Computed values

Compound; Case; Functional; Remark; Initial-state chemical shift of the O 1s binding energy from its mean in the defect-free film [eV]; O 1s BE shift (initial state only, same atom, defective minus pristine) [eV]
amorphous InGaZnO4; "O atom (bonded to 1 In, 1 Ga and 2 Zn; 3.50 Å from the defect) at an O vacancy holding two H (charge +2; as one H on metal and a hydroxyl; the missing O was bonded to 2 In, 1 Ga and 1 Zn; nearest metals Ga at 2.0 Å, In at 2.2 Å, Zn at 2.5 Å, In at 2.5 Å and Zn at 3.2 Å)"; r2SCAN meta-GGA; "not checked against measurements; a learned potential made the glass; without the cell's charged background, about 0.2 eV higher per unit of positive charge; with the core hole its sign may differ"; 0.57; -0.17